Computed values

## In<sub>6</sub>PAs<sub>5</sub> (P1), neutral arsenic vacancy (site 2 of 5), 24-atom cell
PBEsol results
remark: doubtful: the moment doesn't fit the electron count, so bands are partly filled on this k-mesh
net magnetic moment of the simulation cell (spin only): 0.569 Bohr magnetons
highest spin magnetic moment among all atomic sites: 0.076 Bohr magnetons

## 2H-tungsten diselenide, chlorine dopant on a selenium site, under +4.5% of biaxial strain in the (0001) plane, 1 in 16
PBE results
remark: doubtful
net magnetic moment of the simulation cell (spin only): 0.000 Bohr magnetons
highest spin magnetic moment among all atomic sites: 0.000 Bohr magnetons

## WMoSTe<sub>3</sub> (P3m1), bromine dopant on a sulfur site, under +2.4% of biaxial strain in the (0001) plane (on the ordered crystal's own axes), 1 in 4
r2SCAN results
remark: doubtful
net magnetic moment of the simulation cell (spin only): 1 Bohr magnetons

## W<sub>4</sub>Se<sub>5</sub>Te<sub>3</sub> (P3m1), arsenic dopant on a tellurium site (site 2 of 3), 1 in 9
LDA results
remark: doubtful
net magnetic moment of the simulation cell (spin only): 0.182 Bohr magnetons
highest spin magnetic moment among all atomic sites: 0.031 Bohr magnetons